formula, space group, system, theory, remark, result
Sn2Ag8Mg(110), C2/m, 3.9 Å thick layer, HSE06, -, work function Φ 4.4 eV
VTa4HfC4, P2/m, "neutral v_C center (next to 2 Hf, 3 Ta and 1 V), 30-atom supercell, elemental reference states", PBEsol, doubtful: it relaxed to a cell whose proportions differ from the given one's by over 8%, defect formation enthalpy ΔHf 2.2 eV
Mo2NbSSe5, Cm, "atomically thin sheet, 2 ML", BEEF-vdW, doubtful, work function Φ 5.8 eV
In3ZnPd4Ba2, C222, "neutral V_Pd center (site 2 of 3), 30-atom supercell, elemental reference states", PBEsol, -, defect formation enthalpy ΔHf 0.9 eV
La6CoSn2, P-62m, -, PBEsol, -, lattice parameter a 8.367 angstrom; unit-cell edge length c 4.308 angstrom; mass per unit volume 7.182 g/cc; mean nearest-neighbour distance 3.114 angstrom; average distance from La to its 2 nearest neighbors 3.089 angstrom
Re3P4, P-1, -, r2SCAN, -, "near-Fermi-level density of states (DOS, window half-width ≈ 0.4 eV) 0.382 states/eV per atom"
TiSiC2, P-4m2, -, MS-PBEl, -, calculated Eg (direct) 0.455 eV
Pt3ZrMg2, P4/mmm, "Hf_Zr center, 1/4 substitution", HSEsol, -, "near-Fermi-level density of states (DOS, window half-width ≈ 0.4 eV) 0.389 states/eV per atom"
Hf2ZrS3Se3, P31m, -, rVV10, -, elastic constant C13 11.28 GPa; elastic constant C33 42.70 GPa; elastic constant C44 10.30 GPa; polycrystalline Poisson's ratio ν (Hill average) 0.239
AuNi3La2As4, P-4m2, "neutral Ni_La center, 30-atom supercell", HSE06, -, "near-Fermi-level density of states (DOS, window half-width ≈ 0.4 eV) 0.328 states/eV per atom"
PbMgSe2(100), C2/m, 10.1 Å thick layer, rVV10, doubtful: it includes the strain energy of another functional's geometry, surface energy 0.8 J m⁻²
TaSn2S4Se2, C2/m, "sheet, 2 layers", LDA, -, calculated bandgap 0.0 eV
InZnMg, -, "(11-20)-oriented slab, thickness ~9 Å, Al replacing the outermost In atoms", WC, -, work function Φ 3.7 eV
Cs2BaI4, C2/m, "(010) surface, 7.6 Å film", HSE06, -, calculated Eg (direct) 4.042 eV
Hg2PoTe, P4/mmm, "Ag substituting for Po, 1 in 8", PBEsol, doubtful, substitution energy E_sub 0.5 eV
TlGeF2Br, P21/m, -, rVV10, -, lattice parameter a 5.785 angstrom; b lattice parameter 6.045 angstrom; unit-cell edge length c 7.389 angstrom; mass per unit volume 5.486 g/cc; mean nearest-neighbour distance 2.260 angstrom; interaxial angle β in the conventional cell 112.3 °